crystal, space group, system, theory, remark, result
β-Si₃N₄, -, "substitutional Fe impurity at the Si site, charge -1, spin 5/2, about Cs symmetry, nucleus: Si with 4 N at 1.68 to 1.75 Å, 3.01 Å from the atom with the most spin, mean of 3 alike", DFT-HSE06, -, site spin magnetisation (Voronoi-cell integration) 0.014 electrons; s contribution to the site's PAW-sphere spin magnetisation 0.001 electrons; atomic p spin population ρp (PAW sphere) 0.004 electrons; Nd↑ − Nd↓ in the atom's PAW sphere 0.006 electrons
low quartz (SiO₂), -, "complex of a substitutional C impurity at the Si site and a substitutional P impurity at the Si site, charge 0, spin 1/2, about C1 symmetry, nucleus: Si with 4 O at 1.61 to 1.63 Å, 2.7 Å from the atom with the most spin", DD-PBE0 on HSE06 geometries, this charge is never the stable one, site spin magnetisation (Voronoi-cell integration) 0.004 electrons
diamond cubic Si, Fd-3m, "C on Si's site next to N on Si's site, charge 0, spin 1/2, about C3v symmetry, nucleus: Si with 4 Si at 2.35 to 2.36 Å, 5.54 Å from the atom with the most spin, mean of 3 alike", PBEsol on HSE06 geometries, sensitive to the k-mesh, site spin magnetisation (Voronoi-cell integration) 0.009 electrons
zinc blende Si₀.₅Ge₀.₅, -, "complex of a substitutional P impurity at the Ge site and a vacant Si site, an ordered alloy, charge 0, spin 1/2, about Cs symmetry, nucleus: P with 3 Si at 2.30 Å, part of the defect, 3.86 Å from the atom with the most spin", PBEsol on HSE06 geometries, -, site spin magnetisation (Voronoi-cell integration) 0.010 electrons
ordered Hf₀.₅Zr₀.₅O₂, Pc, "substitutional Sb impurity at the Hf site, polar orthorhombic phase, Hf and Zr in alternate (001) planes, charge -2, spin 1/2, about C1 symmetry, nucleus: Zr with 7 O at 2.13 to 2.35 Å, with the most spin", DD-PBE0 on HSE06 geometries, "this charge is never the stable one; a lower, rearranged state exists", site spin magnetisation (Voronoi-cell integration) 0.289 electrons
cubic Y₂O₃, Ia3̄, "vacant O site, charge +1, spin 1/2, about C1 symmetry, nucleus: Y with 5 O at 2.21 to 2.31 Å, with the most spin", DFT-HSE06, -, site spin magnetisation (Voronoi-cell integration) 0.219 electrons; s contribution to the site's PAW-sphere spin magnetisation 0.012 electrons; atomic p spin population ρp (PAW sphere) 0.041 electrons; Nd↑ − Nd↓ in the atom's PAW sphere 0.039 electrons; Nf↑ − Nf↓ in the atom's PAW sphere 0.003 electrons
4H-SiC, P63mc, "P on Si's site next to a vacancy of C, 4H polytype, charge 0, spin 1/2, on the quasi-cubic site of C and the quasi-cubic site of Si, about Cs symmetry, nucleus: C with 4 Si at 1.88 to 1.91 Å, 4.76 Å from the atom with the most spin, mean of 2 alike", r2SCAN on HSE06 geometries, -, site spin magnetisation (Voronoi-cell integration) 0.046 electrons
monoclinic HfO2, P21/c, "interstitial W, charge -3, spin 1/2, about C1 symmetry, nucleus: W with 4 O at 2.09 to 2.23 Å and 6 Hf at 2.57 to 2.75 Å, part of the defect and with the most spin", PBEsol on HSE06 geometries, this charge is never the stable one, site spin magnetisation (Voronoi-cell integration) 0.423 electrons
rutile SnO2, P42/mnm, "Mg on Sn's site, charge +1, spin 3/2, about Cs symmetry, nucleus: Sn with 6 O at 2.02 to 2.08 Å, 3.61 Å from the atom with the most spin, mean of 2 alike", DD-PBE0 on HSE06 geometries, "a lower, rearranged state exists; the ground state is unsure", site spin magnetisation (Voronoi-cell integration) -0.001 electrons
A-type La₂O₃, -, "complex of a vacant La site and a vacant O site, charge -2, spin 1/2, on the O site with 4 La at a mean 2.39 Å, about Cs symmetry, nucleus: La with 7 O at 2.37 to 2.73 Å, 6.17 Å from the atom with the most spin", DD-PBE0 on HSE06 geometries, -, site spin magnetisation (Voronoi-cell integration) 0.017 electrons